DFT results

According to DFT-r2SCAN, NaSiPS (I212121, no. 24) has a theoretical density of 2.22 g/cm3, an energy relative to competing phases of 107 meV/atom and an atomisation energy per atom of 3.70 eV/atom.

According to derived from a calculation of effective masses (r2SCAN on HSE06+D3's structure, without spin-orbit coupling), GaSI (Pca21) has an average in-plane electron effective mass (r2SCAN) of 0.57 mₑ.

At the DFT-PBE level, MgZr2Re (Fm-3m, no. 225) shows a formation energy per atom of -0.1 eV/atom.

At the DFT-r2SCAN level, CsOs3O9 (P6/mmm, no. 191) shows a vF (rms) of 5.86 10⁵ m/s.

According to r2SCAN+rVV10, LiMg4Sn2B6 (P-3m1) has a V/N of 13 Å3/atom.

At the optB86b-vdW level, PtGeTe3 (R3m, no. 160) shows a theoretical density of 8.28 g/cm3, an energy relative to competing phases of 26 meV/atom and a N(EF) of 0.33 per eV per atom.

In the lab, CsSrI3 (Cmcm) shows a density of 4.25 g/cm³ (single crystal, Eu-doped). At the r2SCAN+rVV10 level, CsSrI3 (Cmcm, no. 63) shows a theoretical density of 4.29 g/cm3, an energy relative to competing phases of 0 meV/atom and an atomisation energy per atom of 3.33 eV/atom.

According to r2SCAN with spin-orbit coupling, skippenite (Bi2TeSe2) has a signed inversion gap at the r2SCAN level (positive if normal, negative if inverted) of 0.08 eV.

At the r2SCAN+rVV10 level, MgIn2Se4 (I-4, no. 82) shows a static dielectric constant of 9.

At the DFT-r2SCAN level, TlAgHfTe3 (P21/m, no. 11) (remark: without LO-TO splitting) shows a top zone-centre optical mode of 167 cm^-1.

According to r2SCAN+rVV10, Ac3ZrBi2Sb3 (P63/mcm, no. 193) has a V/N of 32 Å3/atom.

According to r2SCAN+rVV10, NaAuSe (Cmme) (remark: without LO-TO splitting) has a top zone-centre optical mode of 243 cm^-1.